Calculated properties

Task: estimate the r2SCAN meta-GGA result for an O atom (bonded to 1 In, 1 Ga and 1 Zn; 3.07 Å from the defect) at an O vacancy with one H 2.7 Å away (charge -1; as H on metal; the missing O was bonded to 1 In and 3 Zn; the metals nearest to the vacant site are In at 1.4 Å, Zn at 2.2 Å, Zn at 2.4 Å, Zn at 3.0 Å and In at 3.2 Å) in amorphous InGaZnO4 (remark: not checked against measurements; a learned potential made the glass; metals trap two of the electrons, and in HSE06 such forms are almost never as stable as charge +1; includes a lasting rearrangement of the glass; without the cell's charged background, about 0.2 eV higher per unit of positive charge; with the core hole its sign may differ).
Answer: initial-state oxygen 1s core-electron binding energy minus its mean value in the film without defects -0.28 eV and O 1s binding energy shift in the initial-state approximation, relative to the same atom without the defect 0.05 eV

Q: What does HSE06-D3(BJ)//r2SCAN+rVV10 give for the etch step (*Ge)2SiCl2 → the surface without it + SiCl2(g) (SiCl2 leaving; once the site has reacted with 1 Cl2) on Cl/Si0.5Ge0.5(100)-(2×1) at a coverage of one Cl on each dimer atom (at the Si that starts bonded to Cl at 2.03, Cl at 2.09, Ge at 2.37 and Ge at 2.43 Å, whose 2.37 Å bond breaks, whose 2.43 Å bond breaks, 1.22 nm² cell) (remark: includes the strain of a crowded layer; its k-points omit Γ, so the gap may be too wide; one random arrangement of the alloy)?
A: The theoretical E_gap (thin slab, incl. surface states, before reaction) is 1.89 eV, the E_HOMO − E_vac of the slab before reaction is -6.58 eV, the lowest unoccupied level of the slab relative to the vacuum level before reaction is -4.69 eV, the theoretical thin-slab band gap including surface states after the reaction step and removal of any gaseous product is 1.11 eV, the E_HOMO − E_vac of the slab (after the step, any gaseous product desorbed) is -6.71 eV and the slab LUMO energy vs. vacuum after reaction, with any gas-phase product removed is -5.60 eV.

Task: estimate the binary-encounter-Bethe (BEB) theory on Hartree-Fock orbitals with an ωB97M-V threshold result for gaseous MgH(NiPr2) (name: (diisopropylamido)hydridomagnesium) (remark: not checked against measurements).
Answer: electron-impact TICS at 50 eV 20.4 Å², electron-impact TICS at 70 eV 21.4 Å², electron-impact TICS at 100 eV 20.7 Å², electron-impact TICS at 200 eV 16.2 Å², electron-impact TICS at 500 eV 9.38 Å² and electron-impact TICS at 1000 eV 5.66 Å²

Q: What does rev-vdW-DF2 give for TaF5(ads) on TiN(111) with NH termination, one NH on every next nitrogen lattice site (molecularly adsorbed at 1.08 per nm²) (remark: an idealized termination)?
A: The min. d(Ta–N), adsorbate Ta to surface N is 2.21 Å.

Task: estimate the detailed balance with unit sticking on RPBE//rev-vdW-DF2 result for Rh(100) with adsorbed Al(CH3)2Cl (remark: the same calculation in rev-vdW-DF2 missed its lab check on binding energies; some starts fell apart, so it may be short-lived).
Answer: log10 k_des (s⁻¹) at 200 °C 10.0, log10 k_des (s⁻¹) at 300 °C 11.4 and log10 k_des (s⁻¹) at 400 °C 12.3

Task: estimate the HSE06 hybrid DFT result for the Cl(O)-Y(Al) complex in α-aluminum oxide in R-3c (charge +2, spin 1/2, about C1 symmetry, nucleus: Al with 6 O at 1.84 to 1.98 Å, 1.87 Å from the atom with the most spin) (remark: the isotropic part lacks core polarization).
Answer: isotropic ²⁷Al HFCC -17.4 MHz and ²⁷Al anisotropic hyperfine constant b (A∥ = a + 2b) 0.90 MHz

Task: estimate the HSE06 ΔSCF on r2SCAN geometries result for an In atom (neighbours O at 2.14, 2.15, 2.20, 2.33 and 2.41 Å; H at 1.77 Å; nearest metal Zn at 3.06 Å; 1.77 Å from the defect) at interstitial H (charge -1; as H on metal; nearest metals In at 1.8 Å, In at 1.9 Å, In at 3.0 Å, In at 3.5 Å and Zn at 3.6 Å) in amorphous indium zinc oxide with an atomic In:Zn ratio of 5:1 (remark: not checked against measurements; a learned potential made the glass; usually not the lowest form at this charge; without the cell's charged background, about 0.2 eV higher per unit of positive charge).
Answer: XPS chemical shift ΔE_b of the In 3d level relative to its mean in the defect-free film 0.16 eV

Q: What does ωB97M-V//ωB97X-D3(BJ) give for the product complex of the gas-phase abstraction MoH2(EtCp)2 + H → MoH(EtCp)2 + H2 (doublet state) (remark: not checked against measurements)?
A: The H − H(separated reactants) at 298 K is -156.9 kJ mol⁻¹.

Q: What does r2SCAN+rVV10 give for Al-P co-doped m-HfO2 (P21/c), 9.38 cat% Al and 9.38 cat% P (zero external stress, random alloy modelled by one Hf26Al3P3O64 SQS)?
A: The direction-averaged clamped-strain static permittivity is 16.8, the lowest eigenvalue of the clamped static dielectric tensor is 14.2, the median principal value of the static relative permittivity tensor, constant strain is 16.0 and the ε_max^S (static, largest principal value) is 20.3.

Task: estimate the r2SCAN + Landauer transport result for a symmetric [1-10] tilt grain boundary on the (112) plane of C11b MoSi2 containing Ru in place of Mo (segregant areal density 1.22 nm^-2) (remark: this method missed its lab check on pure metals' clean boundaries; the functionals differ widely on the added resistance; may not be converged; sensitive to the cell, as the crystal has few channels).
Answer: ΔRA relative to the clean boundary 2.4 fΩ m², resistance–area product (RA) 17.3 fΩ m², 1 − T̄ (T̄ = mean electron transmission probability) 69.2 % and Landauer–Büttiker conductance per unit area 0.04006 ×10¹⁵ S/m²

Q: What does LAK on r2SCAN geometries give for a Zn atom (bonded to 4 O; to 5 O without the defect; 2.38 Å from the defect) at an O vacancy (charge +2; the missing O was bonded to 3 In and 1 Zn; nearest metals In at 2.3 Å, Zn at 2.4 Å, In at 2.7 Å, In at 2.8 Å and In at 3.0 Å) in amorphous indium zinc oxide with an atomic In:Zn ratio of 2:1 (remark: such values missed their lab check; a learned potential made the glass; includes a lasting rearrangement of the glass)?
A: The ⁶⁷Zn quadrupolar coupling constant C_Q is 30.9 MHz.

Task: estimate the r2SCAN meta-GGA result for an O atom (bonded to 4 Zn; 3.69 Å from the defect) at interstitial H (charge +1; as a hydroxyl; nearest metals Zn at 2.3 Å, Zn at 2.5 Å, Zn at 2.5 Å, Zn at 2.6 Å and Ga at 2.8 Å) in amorphous InGaZnO_x (In/Ga/Zn molar ratio 2/1/3) (remark: not checked against measurements; a learned potential made the glass; without the cell's charged background, about 0.2 eV higher per unit of positive charge; with the core hole its sign may differ).
Answer: initial-state oxygen 1s core-electron binding energy minus its mean value in the film without defects -0.10 eV and O 1s binding energy shift in the initial-state approximation, relative to the same atom without the defect 0.41 eV

Task: estimate the HISS result for N on S's site in zinc-blende ZnS in F-43m (net spin 1 μB at charge 0 and 0 μB at charge -1) (remark: one vibration describes it poorly; such values missed their lab check).
Answer: accepting-mode phonon energy ħΩ for charge state 0, along the 0/-1 configuration coordinate 12 meV, S_HR in charge state -1, from the geometry of charge state 0 53, accepting-mode phonon energy ħΩ for charge state -1, along the 0/-1 configuration coordinate 39 meV and luminescence band width at 0 K for capture of an electron by the defect with charge 0 0.31 eV

Task: estimate the r2SCAN+rVV10 result for the reaction Te(C2H5)2(g) → TeC2H5* + C2H5* (dissociative adsorption; TeC2H5 goes to the Ga atom and C2H5 to the P atom) at two bonded surface atoms (bare Ga and bare P) on clean GaP(110) (1.25 nm² cell).
Answer: saddle-point distance R(Te···Ga) of the bond formed in the reaction 2.72 Å, saddle-point distance R(C···P) of the bond formed in the reaction 2.61 Å, saddle-point distance R(Te···C) of the bond broken in the reaction 3.01 Å and lower bound on the imaginary frequency of the transition state 267 1/cm

Q: What does HSE06 hybrid DFT give for an O vacancy holding one H (charge 0; as H on metal; the missing O was bonded to 3 Ga; nearest metals Ga at 1.6 Å, Ga at 1.7 Å, Ga at 2.3 Å, Ga at 3.3 Å and Ga at 3.4 Å) in amorphous gallium zinc oxide with an atomic Ga:Zn ratio of 5:1 (remark: not checked against measurements; a learned potential made the glass)?
A: The relative energy referenced to the average of the two adjacent charge states (if positive, not stable at any Fermi level) is 0.87 eV.

Q: What does HSE06 ΔSCF on r2SCAN+rVV10 geometries give for a C atom (bonded to 2 H and 2 C; one of 3 alike) of intact adsorbed Y(EtCp)3 on α-cristobalite SiO2(101) surface with 4.9 single silanol groups per nm² (coverage = 0.61/nm2) (remark: not checked against measurements)?
A: The core-level C 1s binding-energy shift (relative to C bonded to 2 H and 2 C in gaseous Y(EtCp)3) is -0.46 eV.

Q: What does HSE06-D3(BJ)//r2SCAN+rVV10 give for the etch step CF4(g) → CF3 (on 1 O and 1 Ti) + F (on 1 Ti), with the surface's Ti-O parted (CF4 breaking its C-F bond) on bare anatase TiO2(001) (1.28 nm² cell) (remark: not checked against measurements; the surface is metastable, as it has a lower form)?
A: The reactant adsorption energy before reaction (negative means binding) is -0.18 eV and the energy change from the separated reactants to the product is -2.61 eV.

Q: What does HSE06 hybrid DFT give for P on Si's site next to S on C's site in 4H-SiC in P63mc (in its lowest form at each charge) (remark: the pair may not be bound; not checked against measurements)?
A: The lowest diagonal component of the elastic dipole tensor in its principal axes, for charge state +2 and a Fermi level at the valence band edge (positive if it swells the crystal) is 5.1 eV, the intermediate principal value of the force dipole tensor (elastic dipole, positive for dilation of the crystal) in the +2 charge state, E_F at the valence band top is 13.8 eV and the P_1 in the +2 charge state for E_F = E_v (elastic dipole principal values ordered P_1 ≥ P_2 ≥ P_3, positive for dilatation of the crystal) is 19.2 eV.

Q: What does HSE06 hybrid DFT give for Ir on Ga's site in wurtzite GaN in P63mc (in its lowest form at each charge) (remark: a doubtful electronic state; not checked against measurements)?
A: The ε(+2/+1) − E_VBM at ΔV/V = -1.5% (hydrostatic) is 1.350 eV, the ε(+2/+1) − E_VBM at ΔV/V = +1.5% (hydrostatic) is 1.388 eV, the Fermi level above E_V at which the stable charge state changes between +2 and +1, with +2% biaxial strain in the (001) plane is 1.265 eV, the (+2/+1) charge transition level above the VBM at -1% strain under uniaxial stress along [100], most favorable defect orientation is 1.283 eV and the (+2/+1) charge transition level above the VBM at +1% strain under uniaxial stress along [100], most favorable defect orientation is 1.296 eV.

Task: estimate the DD-PBE0 on HSE06 geometries result for Si on As's site next to a vacancy of As in zinc-blende GaAs in F-43m (charge -1, spin 1/2, about C1 symmetry, nucleus: Ga with 4 As at 2.44 to 2.46 Å, 4.12 Å from the atom with the most spin) (remark: this charge is never the stable one; the isotropic part lacks core polarization).
Answer: gallium-69 contact hyperfine constant 151 MHz and ⁶⁹Ga anisotropic hyperfine parameter b (A∥ = a + 2b) 5.64 MHz

Task: estimate the collision-limit rate theory on ωB97M-V//ωB97X-D3(BJ) result for the gas-phase protolysis Ir(acac)(cod) + CH3CH(CH3)OH → Ir(CH3CH(CH3)O)(cod) + Hacac (Hacac: acetylacetone (enol), acac: acetylacetonate, cod: 1,5-cyclooctadiene) (remark: this method missed its lab check on rates; no saddle was found, and the real rate may be far lower).
Answer: log10 of an upper limit on the rate constant (cm³ molecule⁻¹ s⁻¹) at 100 °C in the high-pressure limit -28.5, log10 of an upper limit on the rate constant (cm³ molecule⁻¹ s⁻¹) at 200 °C in the high-pressure limit -24.4, log10 of an upper limit on the rate constant (cm³ molecule⁻¹ s⁻¹) at 300 °C in the high-pressure limit -21.7 and log10 of an upper limit on the rate constant (cm³ molecule⁻¹ s⁻¹) at 400 °C in the high-pressure limit -19.8

Q: What does r2SCAN meta-GGA give for the V_N–P complex in dititanium nitride in P4_2/mnm (vacancy creation plus P insertion beside 6 Ti, PH3 dissociating to supply P and give off H2, removed N at the pure element's chemical potential) (remark: not checked against measurements)?
A: The solution energy without ZPE correction is 3.18 eV and the zero-point-corrected energy of solution ΔE_sol is 3.02 eV.

Task: estimate the rev-vdW-DF2//r2SCAN+rVV10 result for the etch step (*Ge)SiH3 → *GeH + SiH2(g) (SiH2 leaving) on Ge(111) with a monolayer of H (one on each outermost Ge atom) (1.25 nm² slab model) (remark: r2SCAN+rVV10 missed its lab check on barriers; a lower path may exist; no saddle was found).
Answer: E_a 2.91 eV

Task: estimate the r2SCAN+rVV10//rev-vdW-DF2 result for H* on Ir(211) at an acac* precoverage of 2.2 nm⁻² (1.82 nm² cell, acac: acetylacetonate) (remark: the same calculation in rev-vdW-DF2 missed its lab check on clean surfaces; the clean surface's cell may differ in width).
Answer: adsorption energy difference from the bare surface (positive if weaker) 0.29 eV